First-principles data

[r²SCAN + SOC + Boltzmann transport] C14 YOs₂ (remark: the same calculation in r2SCAN missed its lab check; the phonons aren't converged; the lattice has imaginary phonons at 295 K in one or more functionals; the mean free path is too short for Boltzmann transport to be reliable): electron mean free path λ along a at 295 K, from the ρλ product and the phonon-limited resistivity = 1.06 nm, electron mean free path λ along c at 295 K, from the ρλ product and the phonon-limited resistivity = 1.02 nm, current-weighted electron mean free path along the a axis at 295 K = 1.21 nm, c-axis electron mean free path at 295 K (current-weighted average) = 1.13 nm